DFT results

At the HSE06 on r2SCAN+rVV10 geometries level, 2H-MoS2 (P63/mmc) with N on 6.25% of the S sites (2.3×10²¹ cm⁻³) (bulk layered crystal, periodic array of neutral dopants, at the undoped r2SCAN+rVV10 lattice, no spin-orbit coupling) (remark: not checked against measurements; its carriers are neither clearly free nor bound) shows an energy of the conduction valley at K relative to the band edge (undoped host) of 0.003 eV and a change on doping in the energy of the conduction valley at K relative to the band edge of -0.282 eV. At the LAK on r2SCAN+rVV10 geometries level, 2H-MoS2 (P63/mmc) with Ta on 2% of the Mo sites (3.7×10²⁰ cm⁻³) (bulk layered crystal, periodic array of neutral dopants, at the undoped r2SCAN+rVV10 lattice, no spin-orbit coupling) (remark: not checked against measurements) shows an energy of the conduction valley at K relative to the band edge (undoped host) of 0.038 eV and a change on doping in the energy of the conduction valley at K relative to the band edge of 0.004 eV.